monoclinic K2Cu2GeS4 (P2/c, #13), Ca(K) (site 2 of 2), on 1 of 8 sublattice sites
functional: hybrid DFT (HSE06)
theoretical largest energy gap near the Fermi level: 1.447 eV
theoretical occupied-unoccupied gap: 0.000 eV
experiment: undoped K2Cu2GeS4 (monoclinic): band gap = 2.3 eV (single crystal)

hexagonal ScRuGa (P-62m, #189), Sc(Ru)^{0}, pure-element reservoirs, 27-atom supercell
functional: DFT (r2SCAN)
E_f: 0.90 eV

IrNiGe2Si2 (R-3m), neutral Si-on-Ir antisite, 24-atom cell
functional: DFT (LDA)
average DOS within approximately ±0.4 eV of the Fermi level: 0.338 states/eV per atom

cubic WCr2 (Fd-3m, #227)
functional: HSEsol
average DOS within approximately ±0.4 eV of the Fermi level: 0.804 states/eV per atom

monoclinic ordered Hf0.5Ti0.5MoN2 (C2/m, #12)
functional: DFT (PBEsol)
elastic-constant Debye temperature T_D: 688.8 K

rhombohedral Ti3InN (R-3m, #166), Bi(Ti), on 1 of 21 sublattice sites
functional: DFT (LDA)
remark: doubtful: it includes the strain energy of another functional's geometry
ΔE_sub: 4.37 eV

VCr2Mn (I4/mmm), Cd substituting for Mn, 1 in 8
functional: DFT (PBEsol)
average DOS within approximately ±0.4 eV of the Fermi level: 0.828 states/eV per atom

orthorhombic BaZrO3 (Imma, #74)
functional: DFT (PBEsol)
density ρ: 6.293 g/cm3
cell parameter a: 5.908 angstrom
unit cell dimension b: 8.345 angstrom
c: 5.921 angstrom
experiment: BaZrO3 (cubic perovskite, Pm-3m): density = 6.23 g/cm³ (theoretical density)

cubic Laves phase YCo2, Ca(Y), on 1 of 8 sublattice sites
functional: PBEsol+DMFT
largest paramagnetic-state d-shell local moment at long times: 0.469 μ_B
largest instantaneous d-shell magnetic moment: 1.527 μ_B

monoclinic Ca6Al2O (C2/m, #12), S(O), on 1 of 4 sublattice sites
functional: DFT (r2SCAN)
ΔE_sub: 2.49 eV

cubic HfTaFe4 (F-43m, #216), Zn(Fe), on 1 of 16 sublattice sites
functional: r2SCAN+rVV10
remark: doubtful
M_tot per cell: 25.96 μ_B

rhombohedral Sc2GeN (R-3m, #166)
functional: DFT (r2SCAN)
cell parameter a: 3.255 angstrom
c: 20.14 angstrom

orthorhombic Ba2PbF6 (Immm, #71), (001)-oriented surface, 19.2 Å thick layer
functional: SOGGA
surface formation energy: 0.46 J/m²

RbCo3O6, (010) film, slab thickness of about 13 Å, indexed in the ordered cell, Co atoms nearest the surface replaced with Rh
functional: DFT (LDA)
work function: 4.94 eV

tetragonal VCo3Si5 (I-4m2, #119), Pd(Co) (next to 8 Si), on 1 of 12 sublattice sites
functional: DFT (PBEsol)
average DOS within approximately ±0.4 eV of the Fermi level: 0.318 states/eV per atom

monoclinic InGaAl2N3P (Cm, #8)
functional: DFT (r2SCAN)
E_mix (ref. Ga2Al2N3P and In2Al2N3P, both Cmm2): 15.49 meV atom⁻¹

rhombohedral Sr3CaIrO6 (R-3c, #167), S(O), on 1 of 24 sublattice sites
functional: DFT (PBEsol)
ΔE_sub: 2.62 eV

trigonal ordered ZrNi2In0.5Ga0.5 (P-3m1, #164)
functional: PET-OMat-S (machine-learned potential)
volume per atom: 15.5 A^3/atom

monoclinic BaMgAl2 (C2/m, #12)
functional: BEEF-vdW
volume per atom: 29.7 A^3/atom

triclinic ZnGa2SSe3 (P1, #1), V(Se)^{0} (site 2 of 3), pure-element reservoirs, 35-atom supercell
functional: hybrid DFT (HSE06)
remark: doubtful: it includes the strain energy of another functional's geometry
E_f: 2.71 eV

Ag4CuIn3 (P3m1), (11-20) surface, 4.6 Å film
functional: DFT (LDA)
theoretical energy band gap: 0.00 eV

CsHgBrICl (P21/m)
functional: GAM
E_f: -1.06 eV atom⁻¹

trigonal CdI2 (P-3m1, #164)
functional: mBEEF
average electron effective mass: 0.67 m₀

tetragonal ordered Ga0.2Al0.8Sb (I-4m2, #119), (100)-oriented surface, 4.4 Å thick layer
functional: HSE03
theoretical energy band gap: 1.80 eV
experiment: Ga0.2Al0.8Sb (alloy, F-43m): band gap = 1.49 eV (300 K, cast ingot, p-type 8.6e17 to 2.8e18 cm-3, optical)

Nb4B2SnS (P-6m2), neutral B-on-S antisite, 32-atom cell
functional: DFT (r2SCAN)
mean outward NN displacement Δr around the defect: -0.105 angstrom
max. displacement of host atoms: 0.108 angstrom

tetragonal Na3CoO2 (P4_2/mnm, #136), (100)-oriented surface, 13.9 Å thick layer
functional: HISS
highest spin magnetic moment among all atomic sites: 1.866 μ_B

Pt2Sn5, (10-11) film, thickness ~8 Å, Ge replacing the outermost Sn atoms
functional: DFT (PBEsol)
theoretical energy band gap: 0.00 eV

NaSnF2Br (P21/m)
functional: hybrid DFT (HSE06)
theoretical E_g (direct): 4.193 eV
hole effective mass (harmonic mean over directions): 1.181 m₀

tetragonal LiBaBi (P4/nmm, #129), (100)-oriented surface, 14.9 Å thick layer
functional: hybrid DFT (HSE06)
theoretical E_g (direct): 1.203 eV

monoclinic MnB3 (C2/m, #12)
functional: DFT (r2SCAN)
density ρ: 4.879 g/cm3
mean nearest-neighbour distance: 1.798 angstrom
cell parameter a: 7.305 angstrom
unit cell dimension b: 2.940 angstrom
c: 5.926 angstrom
conventional unit-cell parameter β: 110.8 deg

orthorhombic Cu2SiS3 (Cmc2_1, #36), Cd(Cu), on 1 of 12 sublattice sites
functional: r2SCAN+D3(BJ)-ATM
theoretical largest energy gap near the Fermi level: 0.570 eV
theoretical occupied-unoccupied gap: 0.544 eV
experiment: undoped Cu2SiS3 (phase not stated): band gap = 2.56 eV

monoclinic CsSrN9 (C2/c, #15), V(N)^{0} (site 3 of 5), periodic cell with 44 atoms
functional: DFT (PBEsol)
M_tot per cell: 1 μ_B
highest spin magnetic moment among all atomic sites: 0.150 μ_B